First-principles data

ordered Ge0.75Si0.25 (P2_1/m), (001)-plane biaxial strain: +2%
functional: r²SCAN
distance from silicon to the furthest atom in its first coordination sphere: 2.462 Å
(001) out-of-plane strain: -0.725 %

Y4Si5Ge (C2/m), -0.5% uniaxial strain along [001]
functional: r²SCAN
distance from silicon to the furthest atom in its first coordination sphere: 3.011 Å
average Poisson strain: 0.094 %

ZnSiP2 (Pna21), -1.5% uniaxial strain along [100]
functional: HSE06
distance from silicon to the furthest atom in its first coordination sphere: 2.262 Å
average Poisson strain: 0.337 %

V5Si (Cmmm), (001)-plane biaxial strain: -1%
functional: r²SCAN
distance from silicon to the furthest atom in its first coordination sphere: 3.168 Å
(001) out-of-plane strain: 1.365 %

FeCoSi (Pnma), under 7.5 GPa
functional: PBEsol
distance from silicon to the furthest atom in its first coordination sphere: 2.521 Å

PdNiPtSi2 (Pmc2_1), (100)-plane biaxial strain: +2.4%
functional: r²SCAN
distance from silicon to the furthest atom in its first coordination sphere: 3.097 Å
(100) out-of-plane strain: -3.020 %

SnGeCSi5 (P222), +3% [001] uniaxial strain
functional: r²SCAN
distance from silicon to the furthest atom in its first coordination sphere: 2.367 Å
average Poisson strain: -0.805 %

HfNbCoSi2 (C2/m), (010)-plane biaxial strain: -3%
functional: r²SCAN
distance from silicon to the furthest atom in its first coordination sphere: 2.818 Å
(010) out-of-plane strain: 2.954 %